underdense amorphous InGaZnO4 of density 5.24 g/cm³, O atom (neighbours Zn at 1.97 Å (which has 4 O), Zn at 1.98 Å (4 O), In at 2.15 Å (5 O), In at 2.22 Å (6 O); 2.53 Å from the defect) at an O vacancy (charge +1; the missing O was bonded to 2 In and 1 Zn; nearest metals In at 2.0 Å, In at 2.0 Å, Zn at 2.2 Å, Zn at 3.1 Å and Ga at 3.1 Å) by r²SCAN (remark: not checked against measurements; a learned potential made the glass; this form is never the stable one in HSE06) => contact hyperfine parameter for O-17 -65.3 MHz, ¹⁷O HFC tensor principal value of least magnitude -54.3 MHz, intermediate-magnitude principal component of the oxygen-17 hyperfine interaction -54.4 MHz, largest-magnitude principal value of the ¹⁷O hyperfine tensor -87.2 MHz